Simulation summary

compound; case; method; remark; isotropic ⁵⁹Co hyperfine coupling a [MHz]; axial ⁵⁹Co hyperfine coupling b (A∥ = a + 2b) [MHz]
sinoite (Si2N2O); substitutional Co on the Si site (Co_Si), charge -2, spin 3/2, about C1 symmetry, nucleus: Co with 1 O at 1.87 Å and 3 N at 1.95 to 1.96 Å, part of the defect and with the most spin; r²SCAN on HSE06 geometries; "transition-metal guests' couplings missed their lab check; the orbital term is left out, and may be large; in a test radical the isotropic part was over 25% off the all-electron value"; -111; 22.8
rock-salt MgO; substitutional Co on the Mg site (Co_Mg), charge -1, spin 1, about Oh symmetry, nucleus: Co with 6 O at 2.21 Å, part of the defect and with the most spin; HSE06 hybrid DFT; "transition-metal guests' couplings missed their lab check; the orbital term is left out, and may be large"; -187; 0.00